compound, case, theory, mass-weighted lattice relaxation ΔQ between the 0 and -1 charge states [amu^½ Å], maximum displacement of any atom between the q = 0 and q = -1 geometries [Å]
m-hafnium dioxide, "Br_O defect, O site surrounded by 3 Hf atoms averaging 2.08 Å away, m_tot(q = 0) = 1 μB, m_tot(q = -1) = 0 μB", HSE06, 1.86, 0.13